Calculated properties

We ran WC on KAuSe(010) (Cmcm, orthorhombic) (16.3 Å film) and found that its conduction band minimum below the vacuum level is 2.48 eV.
When CaCuAs(110) (I4_1md, tetragonal) (5.8 Å film) is calculated with DFT (LDA), the conduction band minimum below the vacuum level is 3.39 eV.
When BaIn2Te4(100) (I422, tetragonal) (12.7 Å film) is calculated with DFT (LDA), the conduction band minimum below the vacuum level is 4.42 eV.
We ran DFT (LDA) on a 2D form of GeGaSbSe (P3m1, trigonal) (1 layer) and found that its conduction band minimum below the vacuum level is 4.24 eV.
When Ag3BrI2(010) (Imm2, orthorhombic) (13.5 Å film) is calculated with DFT-r2SCAN, the conduction band minimum below the vacuum level is 4.10 eV.
We ran DFT-PBEsol on SrPb4Se5(010) (Immm, orthorhombic) (12.2 Å film) and found that its conduction band minimum below the vacuum level is 3.36 eV.
When a 2D form of Cd2SnBr6 (C2/m, monoclinic) (1 layer) is calculated with rVV10, the conduction band minimum below the vacuum level is 4.10 eV.
We ran DFT-HSE06 on Rb2KCoH6(110) (Fm-3m, cubic) (8.8 Å film) and found that its conduction band minimum below the vacuum level is 1.58 eV.
When the (0001) surface of NaMnCl3 (R-3) (12.3 Å film) is calculated with DFT-HSE06, the conduction band minimum below the vacuum level is 2.92 eV.
When CsCeS2(11-20) (R-3m, rhombohedral) (4.2 Å film) is calculated with DFT-HSE06, the conduction band minimum below the vacuum level is 1.51 eV.
When In4NP2As(010) (Cm, monoclinic) (6.0 Å film) is calculated with DFT-PBEsol, the conduction band minimum below the vacuum level is 4.43 eV.
When a 2D form of scandium orthotantalate (P2/m, monoclinic) (2 layers) is calculated with rVV10, the conduction band minimum below the vacuum level is 4.74 eV.
When the (10-10) surface of RbFeMo2O8 (P-3) (4.9 Å film) is calculated with DFT-HSE06 (remark: not the ground state), the conduction band minimum below the vacuum level is 5.42 eV.
We ran DFT-r2SCAN on the (11-20) surface of RbHS (R3m) (12.9 Å film) and found that its conduction band minimum below the vacuum level is 1.27 eV.
When a 2D form of vanadium(IV) sulfide (Cmce, orthorhombic) (4 layers) is calculated with mBEEF (remark: doubtful), the conduction band minimum below the vacuum level is 5.99 eV.
When the (0001) surface of CmCl3 (P63/m) (6.2 Å film) is calculated with HISS, the conduction band minimum below the vacuum level is 2.79 eV.